WMoMn4 (space group F-43m)
functional: r²SCAN
unscreened free-carrier plasma energy ħω_p: 2.16 eV
energy of the lowest plasmon mode: 21.39 eV
α_s (opaque sample): 40 %
visible light transmission (VLT) through a 10 nm film: 14 %
mean imaginary part of the interband dielectric function from 800 to 2500 nm: 49

ZnMn3F8 (space group C222)
functional: r²SCAN+U shifted to the HSE06 gap
refractive index n (λ → ∞): 1.45
high-frequency dielectric constant ε_∞: 2.10
optical constant n at 589 nm: 1.46
Δn(λ → ∞): 0.027
double refraction for 589 nm light: 0.029
Abbe number V_d: 70

Ba2GaTe4 (space group P21/m)
functional: r²SCAN+rVV10
rigidity modulus: 15.4 GPa
Young's modulus: 39.4 GPa
Poisson ratio: 0.28
mass per unit volume: 5.58 g/cc
bulk modulus of elasticity: 28.9 GPa
A^U: 1.7

C24H26N4O6S2 (space group P-1)
functional: r²SCAN+rVV10
ΔE(VB1–VB2): 0.86 eV